Calculated properties

Experiment gives InSb (zincblende, F-43m) a bulk modulus of 47.4 GPa. When wurtzite InSb (space group P63mc) is calculated with r²SCAN+D3(BJ), the bulk modulus is 46 GPa.
We ran DFT (PBE) on Pt2Ni6GeSi7 (space group Pm) (P = 5 GPa) and found that its longest distance from Ni to its first shell of neighbours is 2.821 Å and its change in volume is -2.828 %.
In the lab, unstrained ZrS3 (ZrSe3 type, P21/m) shows an optical gap of 2.08 eV (single crystal, indirect exciton gap, E perpendicular to b, optical absorption). When ZrS3 (space group P21/m) ((001) biaxial strain, ε = +2%) is calculated with HSE06@PBE, the computed band gap is 2.27 eV.
When a 2D sheet of GeSb2Te4 is calculated with DFT-LDA, the computed band gap is 0.35 eV.
When zinc-blende SiGe ((110) biaxial strain, ε = +1.2%) is calculated with SCAN, the volume is 21.7 Å³ per atom.
We ran PBE+U on TmGd2Pd4Ge4 (space group Immm) and found that its lattice constant a is 4.230 Å, its lattice constant b is 7.081 Å and its lattice constant c is 14.08 Å.
We ran DFT (PBE) on MnHgPb (space group P-43m) and found that its net moment is 1.37 μB per atom.
When VSn2S4Se2 (space group P3m1) is calculated with DFT (PBEsol) (remark: doubtful: it includes the strain energy of another functional's geometry), the energy of formation is -0.46 eV per atom.
When IrMoO5 (space group Amm2) ((001) biaxial strain, ε = +1.6%) is calculated with SevenNet-0 (machine-learned potential), the energy relative to the unstrained cell is 8.790 meV/atom and the mean in-plane stress, positive in tension is 6.177 GPa.
We ran PET-OMat-S (machine-learned potential) on monoclinic HfO2 (space group P21/c) ((001) in-plane biaxial strain of +2%, no out-of-plane cell relaxation) and found that its energy relative to the unstrained cell is 14.47 meV/atom and its mean in-plane stress, positive in tension is 9.396 GPa.
When a 2D sheet of Bi3SbTe6 (uniaxially strained by +1.2% along a shortest lattice vector) is calculated with DFT (PBE), the transverse strain in the plane is -0.314 %.
In experiments on NiP2 (C2/c), the formation enthalpy is -129.3 kJ/mol (298 K, relative to white phosphorus). When monoclinic NiP2 is calculated with DFT (PBE), the energy of formation is -0.39 eV per atom.
We ran DFT (PBEsol) on LaGeAlTiO6 (space group F-43m) and found that its volume is 11.0 Å³ per atom.
We ran DFT (PBE) on rhombohedral Sb ((0001) biaxial strain, ε = +2.4%) and found that its lowest optical phonon at the zone centre (negative if imaginary) is 85.27 cm⁻¹.
We ran DFT (PBEsol) on SnGe (space group P63mc) and found that its volume is 28.5 Å³ per atom.
We ran DFT (PBEsol) on HfZrSi2O8 (space group C222) and found that its volume is 11.4 Å³ per atom.